First-principles data

HSE06 predicts that a pair made of a vacancy on the gallium sublattice and a nitrogen substitutional on phosphorus in gallium phosphide GaP (energetically preferred configuration in each charge state) (remark: not checked against measurements) has a Fermi level above E_V at which the stable charge state changes between -1 and -2, for a hydrostatic volume change of -1.5% of 0.761 eV, a Fermi level above E_V at which the stable charge state changes between -1 and -2, for a hydrostatic volume change of +1.5% of 0.777 eV, a defect level (-1/-2) above E_v with +2% biaxial strain in the (001) plane, in the energetically preferred orientation of 0.636 eV, an ε(-1/-2) − E_VBM for the lowest-energy orientation under [110] uniaxial stress at -1% strain of 0.701 eV and an ε(-1/-2) − E_VBM for the lowest-energy orientation under [110] uniaxial stress at +1% strain of 0.748 eV.
PBEsol on r²SCAN geometries gives In-for-Ta substitution in amorphous TaC (avg. over sites) (remark: not checked against measurements; a learned potential made the glass) a substitution energy relative to bulk In and bulk Ta of 3.57 eV.
PBEsol gives the band of the symmetric C-H stretch of CH3 bonded to C (2 modes per cell) at the reacting site after the step O-H* + GaEt3 → O-GaEt2* + C2H6 on hydroxylated monoclinic HfO2(-111) slab carrying 2.3 bridging and 2.3 terminal OH groups per square nanometer (simulation cell of 1.3 nm²) (remark: the product may have lower forms) an average length of the bonds undergoing the stretching vibration of 1.108 angstrom.
rev-vdW-DF2 predicts that Si2Cl6 adsorbed on Co/Si-terminated CoSi(100) precovered with 3.4 CO per nm² (1.17 nm² cell) has a smallest bond length between Cl of the adsorbate and Co of the surface of 2.35 angstrom, a smallest bond length between Si of the adsorbate and Co of the surface of 2.30 angstrom, a nearest-neighbour distance from adsorbate Si to surface Si of 2.83 angstrom, a longest Cl-Si bond length in the adsorbate of 2.42 angstrom and a d(Si–Si) in the adsorbate of 2.38 angstrom.
LDA gives Ruddlesden-Popper Sr4Ti3O10 with 1 Ca for Sr in 2 formula units (stress-free, space group P1, the ideal Ruddlesden-Popper cell's axes a ≤ b) (remark: the same calculation in r2SCAN+rVV10 missed its lab check; the cell is polar, so this may be a frozen ferroelectric's response) a frequency of the soft mode polarized along a of 87 cm^-1, a soft-mode wavenumber along b of 134 cm^-1, a soft-mode frequency along the c axis of 193 cm^-1, a Δε_soft/ε_ion along a of 0.18, a Δε_soft/ε_ion along b of 0.25 and a soft-mode fraction of the ionic dielectric constant along c of 0.16.
transition-state theory on PBEsol with r²SCAN+rVV10's prefactor predicts that a single Si adatom on Cu(110) (remark: the same calculation in r2SCAN+rVV10 missed its lab check on barriers) has a hopping rate per path in the easiest direction at 25 °C of 1.1e+07 s⁻¹, a hopping rate per path in the easiest direction at 100 °C of 1.4e+08 s⁻¹, a hopping rate per path in the easiest direction at 250 °C of 2.7e+09 s⁻¹ and a hopping rate per path in the easiest direction at 400 °C of 1.4e+10 s⁻¹.
HSE06-D3(BJ)//r²SCAN+rVV10 predicts that the etch step Cl2(g) → Cl (on 1 Al) + Cl (on 1 O), with the surface's Al-O formed (Cl2 breaking its Cl-Cl bond) on pristine amorphous Al2O3 (in-plane cell area of 1.11 nm²) (remark: not checked against measurements; one patch of a glass that a learned potential made) has an energy of adsorption before reaction (negative = favourable) of -0.54 eV and a reaction energy from separated reactants to product of -0.26 eV.
PBEsol on HSE06 geometries predicts that a pair made of antisite zinc on the gallium sublattice and a tungsten substitutional on indium in indium gallium zinc oxide InGaZnO4 (space group #10) (Ga and Zn ordered in rows, charge 0, spin 1, on the In site with 6 O at a mean 2.19 Å, about Cs symmetry, nucleus: Zn with 4 O at 1.93 to 2.05 Å, 3.56 Å from the atom with the most spin, mean of 2 alike) (remark: sensitive to the k-mesh; the isotropic part lacks core polarization) has an a_iso(⁶⁷Zn) of 2.88 MHz and a ⁶⁷Zn dipolar hyperfine coupling T (A∥ = a_iso + 2T) of 0.18 MHz.
r2SCAN predicts that hydrogen in an interstitial position in tantalum silicide TaSi2 (space group #180) (P_H2 = 1 bar, solid solution only, compounds not considered) (remark: not checked against measurements) has a log₁₀ c_eq (dissolved H atoms per host atom, T = 100 °C) of -17.4, a log₁₀ c_eq (dissolved H atoms per host atom, T = 400 °C) of -11.3 and a log₁₀ c_eq (dissolved H atoms per host atom, T = 800 °C) of -8.4.
PBEsol predicts that a periodically ordered alloy containing 1 Mg_In per 8 In lattice sites in indium phosphide InP (space group #216) (electrically neutral F-43m cell of In7MgP8, shear loading along [11-2] on (111), fully relaxed apart from the imposed shear) has a true shear stress at a shear strain of 21% of 2.77 GPa, a true shear stress at a shear strain of 24.5% of 3.00 GPa, a true shear stress at a shear strain of 28% of 3.17 GPa, a true shear stress at a shear strain of 31.5% of 3.22 GPa, a true shear stress at a shear strain of 33.2% of 3.17 GPa and a true shear stress at a shear strain of 35% of 2.94 GPa.
HSE06 gives a pair made of a substitutional gallium dopant and a substitutional gold dopant in Si (charge -1, spin 1/2, about Cs symmetry, nucleus: Si with 4 Si at 2.32 to 2.36 Å, 4.69 Å from the atom with the most spin, mean of 2 alike) a net unpaired spin inside the atomic Voronoi polyhedron of 0.016 electrons, a site-projected net spin of s character (PAW sphere) of 0.002 electrons and a spin-up minus spin-down p occupation in the atom's PAW sphere of 0.007 electrons.
ωB97M-V//ωB97X-D3(BJ) predicts that the entrance-channel complex of the gas-phase RuCl4 + HCOOH → Ru(HCOO)Cl3 + HCl protolysis (in the singlet electronic state) (remark: not checked against measurements; a ground state's spin is unsure) has a H − H(separated reactants) at 298 K of -55.7 kJ mol⁻¹.
PBEsol predicts that Li-segregated Cu(111)/Ru(0001) coincidence interface (interfacial solute density of one atom per 0.72 nm², 13:12 surface cells in coincidence at 16.1°, ruthenium layer strained by -2.7% and -2.7%) (remark: not checked against measurements; an idealized interface, with no sites tried inside the Ru) has an energy change on moving the solute from a substitutional site in bulk Cu to the most stable segregation site of -0.13 eV.
optB88-vdW//rev-vdW-DF2 gives CH3OH on (110)-oriented tetragonal MoSi2 with a mixed Mo/Si terminating layer (remark: the same calculation in rev-vdW-DF2 missed its lab check on binding energies) a free energy of adsorption with harmonic vibrational contributions at 200 °C and 10 Pa of 0.30 eV, a free energy of adsorption with harmonic vibrational contributions at 300 °C and 10 Pa of 0.53 eV and a free energy of adsorption with harmonic vibrational contributions at 400 °C and 10 Pa of 0.76 eV.
r²SCAN+rVV10 predicts that the reaction O(g) → O(surface) on O-adsorbed Rh(111) (θ = 8.0 O/nm², initially adsorbate-free surface) (cell area 0.75 nm²) (remark: this method missed its lab check; r2SCAN+rVV10's magnetism here may be an artefact) has a cumulative average reaction energy up to this coverage, starting from zero of -4.83 eV.
ωB97M-V/SMD//B3LYP-D4 gives the tin-oxo resist model compound Sn(OH)3-OSn(OH)2CH3 undergoing Sn–O cleavage by H3PO4 in aqueous medium (3 additional explicit water molecules, 1 M etchant, pathway in which the metal first binds the incoming group) (remark: this method missed its lab check; includes the metal's uptake of water; the metal may hold too few waters; forms with a further bridge, which can be much lower, were left out) a ΔG of the reactant complex vs. separated reactants (25 °C) of -61.4 kJ mol⁻¹, a free energy of the Sn–O bond-forming transition state TS1 relative to the isolated reactants at 25 °C of -34.9 kJ mol⁻¹ and a ΔG of the product complex vs. separated reactants (25 °C) of -80.8 kJ mol⁻¹.